HSE12s predicts that La2Rh2Ag (P2/m) (-2.4% biaxial strain in the (001) plane) has a V/N of 23 Å³ per atom.
OFR2 gives CdMg2S2Se (R3m, no. 160) a V/N of 24 Å³ per atom.
SevenNet-0 (machine-learned potential) gives NaLi2O9 (Imm2, no. 44) (remark: doubtful: it relaxed to a cell whose proportions differ from the given one's by over 8%) a V/N of 12 Å³ per atom.
r2SCAN predicts that antiperovskite Co3InN (remark: doubtful) has a V/N of 11 Å³ per atom.